DFT results

Q: What does SevenNet-l3i5 (machine-learned potential) give for a (101) slab of Nb₄CoAs (niobium cobalt arsenide) [#124] (thickness t = 7.8 Å)?
A: The surface energy is 1.6 J/m2.

Task: estimate the LDA result for 1T''-VTe₂ (remark: doubtful: it includes the strain energy of another functional's geometry).
Answer: energy of formation -0.3 eV/atom